Simulation summary

Task: estimate the strained cells' stresses (r2SCAN+rVV10) result for 1T-SnSe₂ (P-3m1) (temperature: 300, carriers: holes, doping: 20).
Answer: P-wave modulus (AMSET input) 59 GPa

Q: What does DFT-HSE06 give for Mg₂AsI₆Br (C2/m)?
A: The calculated E_g is 3.21 eV.

Q: What does DFT-r2SCAN give for titanium vanadium iron silicide (Ti₆V₄Fe₁₉Si₁₁) (P-4) (remark: the magnetic order is undecided)?
A: The largest atom-resolved magnetic moment is 1.25 Bohr magnetons, the J_s is 0.02 T and the magnitude of the spin polarisation P at the Fermi energy is 3 %.

Q: What does r2SCAN+rVV10 give for cesium cadmium antimonide (CsCdSb) (P4/nmm)?
A: The E_form is -0.54 eV/atom.